## B2 ScAg [Pm-3m]
r²SCAN results
remark: not checked against measurements
specific Sharvin conductance, (001) plane: 0.681 ×10¹⁵ S/m²
specific Sharvin conductance, (110) plane: 0.767 ×10¹⁵ S/m²
specific Sharvin conductance, (111) plane: 0.810 ×10¹⁵ S/m²
mean ballistic G/A, averaged over all planes: 0.761 ×10¹⁵ S/m²

## gaseous pyridazine⁺, doublet, cation of: pyridazine
ωB97X-D3(BJ) results
bond distance d(C–H): 1.084 angstrom
shortest C–C bond: 1.388 angstrom
maximum carbon-carbon bond distance: 1.395 angstrom
bond distance d(C–N): 1.332 angstrom
internuclear separation R(N–N): 1.208 angstrom

## amorphous In-Ga-Zn oxide (In:Ga:Zn = 1:3:2), O atom (bonded to 1 In and 3 Zn at 1.97 to 2.09 Å), defect-free, quenched sample 4
LAK on r²SCAN geometries results
remark: such values missed their lab check; a learned potential made the glass
NQCC C_Q for ¹⁷O: -2.21 MHz

## the Σ43 (761)[-111] symmetric tilt grain boundary in diamond-cubic Si
HSE06 results
remark: from thin grains and few k-points, so it can be tenths of an eV off; may depend on the cell's size
calculated band gap E_g: 1.33 eV
highest occupied level minus bulk valence band maximum: 0.01 eV
lowest unoccupied state energy referenced to the bulk conduction-band minimum: 0.19 eV

## alpha-quartz SiO2 [P3221], P on Si's site next to interstitial H, charge -1, spin 1/2, about C1 symmetry, nucleus: Si with 4 O at 1.59 to 1.63 Å, 2.97 Å from the atom with the most spin
HSE06 results
remark: this charge is never the stable one
integrated spin magnetization in the atom's Voronoi volume: 0.008 electrons
l = 0 projected spin population in the atom's PAW sphere: 0.001 electrons
integrated p spin density inside the atomic PAW sphere: 0.003 electrons
integrated d spin density inside the atomic PAW sphere: 0.003 electrons

## freestanding anatase (I41/amd) TiO2 (112) slab with 6 cation layers, 1 O_ads (peroxide)/29 Å² on each face
r²SCAN on r²SCAN+rVV10 geometries results
remark: not checked against measurements
surface formation energy (mean of both faces, relative to the crystal and free O2 at 0 K): 1.2 J/m2
peroxide formation energy per added O, referenced to the clean slab and O2 (negative = exothermic): 0.402 eV
absolute difference in E_vac between the top and bottom surfaces: 0.01 eV

## InAl7N8 [Cm], Sb on Al's site, an ordered alloy, on the 2a site with 4 N neighbours at a mean 1.91 Å
HSE06 results
highest stable charge q: 2 e
lowest value of q among the stable charge states: -1 e

## dissociation of adsorbed SiIN(C(CH3)(NCH(CH3)2))(CH(CH3)2) into adsorbed iPr-amd and adsorbed SiI on Ni/Si-terminated NiSi(111), iPr-amd: N,N'-diisopropylacetamidinate
r²SCAN+rVV10//rev-vdW-DF2 results
remark: the same calculation in rev-vdW-DF2 missed its lab check; the surface itself rearranges; the saddle has no imaginary mode on a rigid slab; the saddle is mainly another motion than the bond's breaking
activation energy (E_a) relative to the adsorbed reactant state: 0.35 eV

## gaseous (hexafluoroacetylacetonato)(vinyltrimethylsilane)copper (Cu(hfac)(vtms)), C atom (bonded to O and 2 C; one of 2 alike), one molecule in free space
RPBE ΔSCF on r²SCAN+rVV10 geometries results
remark: its lab check passed, but lacked some of these elements
C 1s BE (vs. E_vac, one-point calibration to experiment): 292.94 eV
ΔE_B(C 1s) relative to C bound to 4 H in CH4(g): 2.10 eV

## cyclo[CH(O)CHCHCHCHCH]* → C6H6* + O* on Mo(321)
RPBE//rev-vdW-DF2 results
activation energy (E_a) relative to the adsorbed reactant state: 0.20 eV

## amorphous form of InGaZnO4, Zn atom (bonded to 5 O; 3.80 Å from the defect) at an O vacancy holding one H (charge -1; as H on metal; the missing O was bonded to 1 In and 3 Ga; nearest metals Ga at 2.0 Å, Ga at 2.2 Å, Ga at 2.5 Å, In at 2.5 Å and In at 2.9 Å)
HSE06 on r²SCAN geometries results
remark: such values missed their lab check; a learned potential made the glass; metals trap two of the electrons, and in HSE06 such forms are almost never as stable as charge +1
⁶⁷Zn quadrupole coupling C_Q (eQV_zz/h): 22.7 MHz

## (10-14) surface of FeCl2, reaction Fe(acac)* + Cl* → Fe vacancy + FeCl(acac)(g) at a top Fe atom (originally bonded to 5 Cl), surface area of 1.50 nm² per cell
RPBE//r²SCAN+rVV10 results
remark: not checked against measurements; includes a rearrangement of the surface; its electronic state is in doubt; the vacancy's form may be peculiar to r2SCAN+rVV10
energy cost of releasing the etch product from the surface into the gas phase: -0.65 eV

## In-Ga-Zn oxide (amorphous, 2:1:1 metal atomic ratio), In atom (bonded to 6 O; 3.75 Å from the defect) at an O vacancy holding one H (charge -1; as H on metal; the missing O was bonded to 3 In and 1 Zn; nearest metals Ga at 1.6 Å, In at 1.7 Å, In at 2.4 Å, Zn at 3.0 Å and In at 3.6 Å)
LAK on r²SCAN geometries results
remark: such values missed their lab check, which had only other elements; a learned potential made the glass; metals trap two of the electrons, and in HSE06 such forms are almost never as stable as charge +1; the sign means little, as η is near 1
C_Q(¹¹⁵In): 140 MHz

## gas-phase ion-pair dissociation e⁻ + SiOCl(OH) → SiCl(OH)⁺ + O⁻ + e⁻
CCSD(T)//ωB97X-D3(BJ) results
remark: not checked against measurements
reaction threshold energy from thermochemistry at 0 K: 13.59 eV

## wet-etch step in which aqueous HF2⁻ breaks the Si-O bond of the SiO2 cluster model SiF3-OSi(OH)3, with 3 extra explicit water molecules and 1 M etchant, via an associative route
ωB97M-V/SMD//B3LYP-D4 results
remark: this method missed its lab check
reactant-complex free energy at 25 °C, referenced to the free reactants: 2.2 kJ/mol
Gibbs energy of activation for TS1 measured from the separated reactants (Si-F formation and H transfer, 25 °C): 6.7 kJ/mol
Gibbs energy change from the separated reactants to the first intermediate (adduct) at 25 °C: -34.8 kJ/mol
Gibbs energy change from the separated reactants to transition state 2 (formation of the Si–F bond accompanied by hydrogen transfer) at 25 °C: -11.2 kJ/mol
Gibbs free energy of the second intermediate (adduct) relative to the separated reactants at 25 °C: -33.0 kJ/mol
free energy of adduct intermediate IM3 with respect to the isolated reactants at 25 °C: -49.5 kJ/mol

## Σ43 (335)[1-10] symmetric tilt grain boundary in CsCl-type RhAl
RPBE results
remark: not checked against measurements
grain boundary energy per unit area: 1.239 J/m2

## dissociative electron ionisation of an isolated GeOI2 molecule into GeI2⁺, atomic oxygen and 2 outgoing electrons
r²SCAN-D4//ωB97X-D3(BJ) results
remark: not checked against measurements
reaction threshold energy from thermochemistry at 0 K: 12.49 eV

## reactant complex of the gas-phase reaction Si(CH3)2(N(CH3)2)2 + cyclo[OSiH2OSiH2] → Si(CH3)2(N(CH3)2)(OSiH2OSiH2N(CH3)2), singlet; second reactant: a molecular model of a siloxane ring of two Si; surface modeled: silica
ωB97M-V//ωB97X-D3(BJ) results
remark: not checked against measurements
H(298 K) − ΣH(free reactants, 298 K): -57.6 kJ/mol

## sulfur impurity at the CSL Σ7 (21-30)[0001] symmetric tilt boundary in close-packed hexagonal ruthenium, substitutional at a Ru site 0.5 Å from the GB plane, one solute per 0.61 nm²
r²SCAN results
remark: this method missed its lab check
energy of the segregated solute minus that of the solute on a substitutional site in bulk Ru: -2.45 eV

## OSG network (SiCOH) of composition Si27C18O45H54 with 1.5 silicon atoms per CH3 group, reaction Si-O + HF → Si-F + H-O of one molecule with one Si-O bond, scissile bond of 1.64 Å chosen to give a low-energy transition structure, attacked Si center bearing 3 O and 1 C, departing O 2-fold coordinated by Si with a bond angle of 127°
r²SCAN on r²SCAN+rVV10 geometries results
remark: barely checked against measurements; the glass is a bond-switching model; probably about 0.2 eV too low, to judge by coupled cluster on molecules
relative TS energy ΔE_TS (w.r.t. the gas-phase reactant and guest-free glass): 0.71 eV
E_TS − E(lowest state of the molecule beside the bond): 1.04 eV

## gas-phase reaction Zr(NHEt)(NMe2)3 → Zr(NMe2)3 + NHEt
ωB97M(2)//PBE0-D3(BJ) results
remark: not checked against measurements
DH_298 (bond dissociation enthalpy): 392.3 kJ/mol

## gallium arsenide [No. 216], Fe_Ga at the (111) intrinsic stacking fault, charge state 0, relative to its bulk site
HSE06 on r²SCAN geometries (VASP) results
remark: not checked against measurements
site energy at 0.4 Å from the fault center toward the cation face (hexagonal stacking): -0.034 eV
site energy E_site in hexagonal (ABA) stacking at a distance of 2.9 Å from the central plane of the fault in the anion-face direction: -0.028 eV

## β-silicon nitride, Al_Si defect, charge 0, spin 1/2, about Cs symmetry, nucleus: Si with 4 N at 1.72 to 1.77 Å, 1.77 Å from the atom with the most spin, mean of 2 alike
HSE06 results
integrated spin magnetization in the atom's Voronoi volume: 0.001 electrons
l = 0 projected spin population in the atom's PAW sphere: -0.003 electrons
integrated p spin density inside the atomic PAW sphere: -0.006 electrons
integrated d spin density inside the atomic PAW sphere: 0.005 electrons

## Ti on S's site in free-standing monolayer 2H-MoS2
r²SCAN+rVV10 results
remark: a lower bound, as the guest's own compounds aren't counted; not checked against measurements
formation energy E_f of the neutral defect in the Mo-rich limit, relative to hcp Ti: 1.27 eV
formation energy E_f of the neutral defect in the S-rich limit, relative to hcp Ti: 2.65 eV